According to the study of a magnetic slab (r2SCAN), TaMnCo₂Sb₂ in No. 122 (face: (1 1 0)) has a calculated energy gap for one spin direction at a magnetic metal's surface of 0.56 eV.